With r²SCAN+rVV10, we obtain for a single Re adatom on bare α-Al2O3(0001) (remark: this method missed its lab check on metal adatoms) an adsorption energy relative to the free atom (negative = bound) of -1.697 eV.
With DFT (r2SCAN), we obtain for an O atom (bonded to 3 In and 1 Zn at 1.97 to 2.25 Å) in non-crystalline In–Ga–Zn oxide with [In]:[Ga]:[Zn] = 2:1:3 (defect-free, melt-quenched sample 4) (remark: such values missed their lab check; a learned potential made the glass) a ¹⁷O quadrupolar coupling constant C_Q of -2.46 MHz and an EFG tensor asymmetry of 0.50.
With rev-vdW-DF2 with spin-orbit coupling, we obtain for a 6-layer stack of WSe2 in AbA BcB CaC AbA BcB AbA stacking (atomic planes listed from the bottom, A/B/C for anions and a/b/c for cations) (remark: not checked against measurements) a VBM weight on layer 6 from the bottom of 11 %, a CB edge position (0.56 of the way from the zone centre to K) vs. top vacuum level of -4.196 eV, a share of the CBM partial charge density in layer 1 from the bottom of 27 %, a share of the CBM partial charge density in layer 2 from the bottom of 38 %, a share of the CBM partial charge density in layer 3 from the bottom of 24 % and a share of the CBM partial charge density in layer 4 from the bottom of 9 %.
With ωB97M-V/C-PCM//B3LYP-D4, we obtain for aqueous H2O2–HCl oxidation of the Ge–H bond of GeH2(SiH3)–H as a molecular model of SiGe (3 extra waters included explicitly, relative to the preassociated etchant at 1 M, single-step oxidation path) (remark: this method missed its lab check) a G_rel of the reactant complex (RC) at 25 °C, with the infinitely separated reactants set to zero of 39.0 kJ mol⁻¹ and a ΔG of the product complex vs. separated reactants (25 °C) of -343.2 kJ mol⁻¹.
Calculations on the band of the Si-O stretch of OH bonded to Si (the 2nd highest in wavenumber of 3 such; 2 modes per cell) at the reacting site before the step O-H* + O-SiMe2(NMe2)* → (O)2SiMe2* + HNMe2 (earlier: SiMe2(NMe2)2 binds at O-H and loses NMe2 as HNMe2) on amorphous SiO2 surface carrying 4.1 × 10¹⁴ OH/cm² (1.5 nm² supercell) with r²SCAN+rVV10 (remark: such values missed their lab check in r2SCAN+rVV10; one small patch, and a learned potential made the glass) yield an intensity-weighted band center in the harmonic approximation of 994 cm⁻¹ and a harmonic wavenumber with deuterium substituted for hydrogen of 1000 cm⁻¹.
Calculations on CO adsorbed on amorphous Si3N4 with 4.3 F and 4.3 NH per nm² (coverage 0.86 per nm², reacted: its C on 1 N and 1 Si, inserted into a surface bond, and in the surface 1 Si-N bond opened) with HSE06-D3//r²SCAN+rVV10 (remark: not checked against measurements; one small patch, and a learned potential made the glass; the surface is metastable, as it has a lower form; other products may be lower) yield a reactive adsorption energy from the gas (negative if exothermic) of -0.58 eV.
With DFT (r2SCAN), we obtain for tetragonal MoSi2(110)/bcc Ta(110) coincidence interface with B substituting for Si (1 solute per 1.06 nm², 3:7 surface unit cell match, twist angle 24.7°, Ta strain 1.4% and -3.1%) (remark: not checked against measurements; an idealized interface, with no sites tried inside the Ta; the conductor would break within itself first) a free surface segregation energy, bulk MoSi2 substitutional site → MoSi2 fracture surface (negative when surface-bound) of -0.40 eV.
With hybrid DFT (HSE06), we obtain for the Zn-C pair (Zn_Si–C_i) in diamond cubic Si (N↑ − N↓ equivalent to 0 μB at q = 0 and 1 μB at q = -1, higher-lying local minimum at q = -1) (remark: it has rearranged away from the named sites; the same atoms are lower as another defect; one charge would lose its carrier to a band) a (-/0) acceptor level above the valence band of 1.20 eV and a (-/0) acceptor level below the conduction band of -0.06 eV.
Calculations on the band of the symmetric C-H stretch of CH3 bonded to Al (one mode per cell) at the reacting site after the step SiMe3* → SiMe2* + Me* (earlier: SiMe3(NMe2) dissociates at its bond to NMe2) on bare Al(111) (1.1 nm² cell) with rev-vdW-DF2 (remark: the product may have lower forms) yield a mean bond distance of the stretching bonds of 1.105 Å.
With PBE0-D3(BJ)/SMD//B3LYP-D4, we obtain for the aqueous oxidation of the Si-H bond of Si(OH)3-H by H2O2 with HCl (3 further explicit waters, etchant at 1 mol/L, its parts already together, an alternative to the lowest path found, multistep oxidation) (remark: this method missed its lab check) a Gibbs energy of activation at 25 °C taken as the largest increase from the reactants or any preceding minimum of 95.0 kJ mol⁻¹.
Calculations on S absorbed interstitially just under the (110) surface of W (1.8 S/nm², most stable site at a depth of 2.15–4.3 Å) with BEEF-vdW on rescaled rev-vdW-DF2 geometries (remark: the same calculation in rev-vdW-DF2 missed its lab check on pure metals; metastable, as a structure with a displaced host atom lies over 1 eV lower) yield an absorption energy E_abs (S from gaseous H2S minus H2, negative values exothermic) of 6.34 eV and an energy relative to the S adatom of 9.34 eV.
With HSE06 on r²SCAN geometries, we obtain for an O atom (bonded to 1 In and 3 Zn at 1.96 to 2.37 Å) in amorphous In-Zn oxide (In:Zn = 1:3) (defect-free, quenched sample 6) (remark: such values missed their lab check; a learned potential made the glass) a ¹⁷O quadrupolar coupling constant C_Q of -1.89 MHz.
With r²SCAN on r²SCAN+rVV10 geometries, we obtain for a free-standing (111) film of 6 cation layers cut from polar orthorhombic (Pca21) HfO2 (polar axis c, with 1 × (OH⁻ added on the positive face and H⁺ added on the negative face), doped with 1 La for Hf and 1 interstitial H per 45 Å² cell, dopants in the outermost cation layer at the polarization's negative face) (remark: not checked against measurements; sensitive to the arrangement of H) a doping-induced shift of the vacuum level at the positive polar face relative to that at the negative polar face of 0.92 eV.
Calculations on an O atom (bonded to 2 In and 1 Ga; 2.84 Å from the defect) at an O vacancy holding two H (charge 0; as two H on metals; the missing O was bonded to 2 In and 1 Ga; nearest metals Ga at 2.0 Å, In at 2.0 Å, In at 2.2 Å, Ga at 3.2 Å and Ga at 3.4 Å) in non-crystalline In–Ga–Zn oxide with [In]:[Ga]:[Zn] = 3:2:1 with DFT (r2SCAN) (remark: not checked against measurements; a learned potential made the glass; with the core hole its sign may differ) yield an initial-state O 1s core-level shift (CLS) from the mean O binding energy in the defect-free film of -0.48 eV and an initial-state ΔBE(O 1s) vs. the same atom without the defect of -0.33 eV.
Calculations on an O atom (bonded to 3 In and 1 Zn; 3.86 Å from the defect) at an O vacancy (charge +2; the missing O was bonded to 3 In; nearest metals In at 1.9 Å, In at 2.0 Å, In at 2.2 Å, In at 3.7 Å and In at 3.9 Å) in amorphous In-Zn oxide (In:Zn = 5:1) with DFT (r2SCAN) (remark: such values missed their lab check; a learned potential made the glass) yield a ¹⁷O quadrupolar coupling constant C_Q of -3.07 MHz and an EFG tensor asymmetry of 0.53.
Calculations on the Sc-Y pair (Sc_Hf–Y_Hf) in monoclinic HfO2 (P21/c, no. 14) (spin-1/2 center with charge -1 and roughly C1 symmetry) with hybrid DFT (HSE06) (remark: this charge is never the stable one) yield a total net spin on hafnium atoms of -0.03 electrons, a total net spin on oxygen atoms of 1.04 electrons, a total net spin on scandium atoms of -0.01 electrons and a total net spin on yttrium atoms of 0.00 electrons.